CuRhRuGe [F-43m, cubic] / DFT (r2SCAN) / bulk modulus B_0: 235 GPa
CuAs2O6 [C2/c, monoclinic] / r2SCAN+U / average Bader charge of Cu: 1.38 e / average Bader charge of As: 2.86 e / average Bader charge of O: -1.18 e